Simulation summary

Compound, Symmetry, Case, Method, Remark, Result
bare Mo(110), -, "inhibitor layer of thiophene (bound by thiophene → C4H4S*), 1.54 nm² cell", rev-vdW-DF2//r2SCAN+rVV10, r2SCAN+rVV10 missed its lab check on layers' densities and losses; a denser layer of further products may form, "differential adsorption reaction energy per molecule, 2 → 2.6 molecules/nm² (negative = exothermic) -3.89 eV"
a-GaZnO (Ga:Zn = 1:5), -, "Zn atom (bonded to 4 O; 3.53 Å from the defect) at an O vacancy holding two H (charge 0; as two H on metals; the missing O was bonded to 2 Ga and 1 Zn; nearest metals Ga at 1.7 Å, Zn at 1.9 Å, Ga at 2.9 Å, Zn at 3.4 Å and Zn at 3.6 Å)", DFT (r2SCAN), not checked against measurements; a learned potential made the glass; includes a lasting rearrangement of the glass; with the core hole its sign may differ, initial-state Zn 1s binding energy relative to the average for zinc in the defect-free film -0.27 eV; initial-state zinc 1s core-electron binding energy minus that of the same atom without the defect -0.01 eV
MoON(ads) on β-Mo2N(001) (Mo/N-term.), -, -, RPBE//rev-vdW-DF2, the same calculation in rev-vdW-DF2 missed its lab check, "formation energy (reference phases: Mo(s), NH3(g), H2O(g), H2(g)) 0.40 eV"
Al2Cl6 adsorbed on the clean Cu(111) surface, -, "coverage 1.14 per nm², reacted: split into Al2Cl5 (on Cu) and Cl (on Cu), 2 Al-Cl bonds opened", rev-vdW-DF2, the same calculation in r2SCAN+rVV10 missed its lab check; other products may be lower, reactive adsorption energy relative to the gas-phase molecule (negative = exothermic) -1.56 eV
neutral O atom interacting with a neutral Au atom in vacuum, -, "state: lowest found, energy reference: free atoms", scalar-relativistic ωB97M-V, not checked against measurements, interaction energy at a separation of 0.5 Å 963.1 eV; interaction energy at a separation of 0.6 Å 525.3 eV; interaction energy at a separation of 0.7 Å 295.3 eV; interaction energy at a separation of 0.8 Å 171.8 eV; interaction energy at a separation of 0.9 Å 102.1 eV; interaction energy at a separation of 1 Å 60.75 eV
beta-gallium oxide, C2/m, "Ga vacancy (V_{Ga}), lowest-energy structure taken separately for each charge", DFT (r2SCAN), not checked against measurements, "lowest eigenvalue of the elastic dipole tensor in charge state -3, with the Fermi level at the VBM (positive for lattice expansion) -5.5 eV; middle eigenvalue of the elastic dipole tensor, charge state -3, E_F at the valence band maximum (positive for lattice expansion) 6.9 eV; highest principal component of the elastic dipole tensor, P_max (charge state -3, Fermi level at the valence band maximum, positive for expansion of the host) 10.3 eV"
gaseous TiH, -, -, ωB97M(2)//PBE0-D3(BJ), -, E_BS(M_S = 1/2) − E(S = 3/2) 39.8 kJ mol⁻¹
zinc telluride, -, Sn substitutional on Zn (Sn_{Zn}), r2SCAN+rVV10 with HSE06 band edges, a charge may not be stable; a further charge may be stable, minimum stable charge state -2 e
clean Si0.75Ge0.25(001)-2×1, -, "band of the bend of SiH bonded to Ge and two Si (2 modes per cell) at the reacting site after the step GeH4(g) → GeH3* + H* (at the two atoms of one dimer (bare Si and bare Si)), 2.4 nm² surface cell", rev-vdW-DF2, not checked against measurements; the product may have lower forms, out-of-plane IR intensity per cell 0.5 km/mol
"aqueous Y-O scission with H2O2 as the etching species (no O-O cleavage, YF2(H2O)-OY(OH)2(H2O) cluster for Y2O3)", -, "3 added explicit waters, c(etchant) = 1 mol/L, via initial addition of the new group to the metal", B3LYP-D4/C-PCM, "this method missed its lab check; the metal has fewer neighbors than in many solids, so may react far more easily than its film; the metal may hold too few waters; ωB97M-V's barriers on metals are below measured ones; forms with a further bridge, which can be much lower, were left out", Gibbs free energy increase at 25 °C between the two points that define the ωB97M-V barrier 34.6 kJ mol⁻¹
"hydroxylated monoclinic ZrO2(-111), with 4.5 bridging OH per nm²", -, "band of the O-H stretch of OH bonded to two Zr (4 modes per cell) at the reacting site before the step O-H* + MoO2Cl2 → O-MoO2Cl* + HCl, 1.3 nm² cell", DFT (PBEsol), such values missed their lab check in r2SCAN+rVV10, intensity-weighted band centre (harmonic) 3661 cm-1
bare Ru(0001), -, "bis(tert-butylimido)bis(dimethylamido)molybdenum adsorbed, 1.57 nm² cell, gas at 10 Pa", transition-state theory on rev-vdW-DF2//r2SCAN+rVV10, this method missed its lab check on desorption, "lg θ_eq for molecular adsorption at 250 °C, with no reactions considered 0.0"
"loss of one Br atom from adsorbed SiBr2I2 to the surface, forming SiBrI2* and Br*, on Si-terminated MoSi2(112) in the tetragonal phase", -, -, harmonic transition-state theory on optB88-vdW//rev-vdW-DF2, "the same calculation in rev-vdW-DF2 missed its lab check on barriers; an adsorbate has partly split; the barrier may be far too high, as the path may not begin at the reactant's lowest pose; the saddle is mainly another motion than the bond's breaking", log10 of the forward rate coefficient in s⁻¹ at 200 °C -2.1; log10 of the forward rate coefficient in s⁻¹ at 300 °C 0.4; log10 of the forward rate coefficient in s⁻¹ at 400 °C 2.2
a-HfO2 on a-InGa3Zn2O8, -, model's only O atom bonded to two Ga and two Hf in the amorphous HfO2 in a stack, PBEsol on HSE06 geometries, atoms' shifts narrowly missed their lab check; one small model of the interface; includes this model's interface dipole, "O 1s binding energy shift without final-state screening, with zero at the mean line inside the amorphous InGa3Zn2O8 film -0.32 eV"
CH2C adsorbed on Ni-terminated δ-Ni2Si(100) (axes b < a < c), -, -, rev-vdW-DF2, this method missed its lab check, formation energy w.r.t. CH4(g) + H2(g) 2.35 eV
"wz-AlN:Zn,Hf with 8.33% Zn and 8.33% Hf as percentages of all cation sites", -, "(0001) thin film under -1% biaxial strain, one quasirandom Al40Zn4Hf4N48 supercell", r2SCAN+rVV10, -, CN_eff(Al) 4.0; mean bond length around Al 1.885 Å; CN_eff(Zn) 3.9; mean bond length around Zn 2.024 Å; CN_eff(Hf) 4.0; mean bond length around Hf 2.028 Å